formula & space group & case & theory & result \\
\hline
As1 S1 Y2 & #166 & - & r²SCAN & shear modulus 58.8 GPa; Young's modulus E 144 GPa \\
Ba2 O4 Y1 & #139 & - & r²SCAN & ΔHf -2.92 eV/atom \\
La1 O9 V3 (310) & #20 & - & r²SCAN & surface energy 0.52 J/m2 \\
Fe1 Nb1 O6 Zr1 & #102 & - & r2SCAN+U & ΔHf -2.88 eV/atom \\
Ta1 Zn3 & #221 & - & r²SCAN & net magnetization 0.00 μB/atom \\
GaVO4 & P-1 & - & r²SCAN & net magnetization 0.00 μB/atom \\
O9 Ta3 Y1 & #11 & - & G0W0@HSE06 & minimum direct energy gap Eg from HSE06-based G₀W₀ 5.78 eV; excess of the smallest direct quasiparticle bandgap over the fundamental one in one-shot GW from HSE06 0.14 eV \\
Ga1 O3 Si1 & #1 & - & HSE & calculated direct band gap 5.97 eV; calculated band gap in the presence of spin-orbit coupling 5.19 eV \\
Ta3AlC2 MAX phase (0001) & - & - & r²SCAN & surface energy 2.62 J/m2 \\
Mg1 O6 Ti2 Zn1 & #146 & - & HSE & calculated direct band gap 5.04 eV \\
Lu2BeSi & P21/m & no spin & r²SCAN & bulk elastic modulus 83 GPa \\
Ge2 Pd2 Sr1 & #139 & - & r²SCAN & net magnetization 0.00 μB/atom \\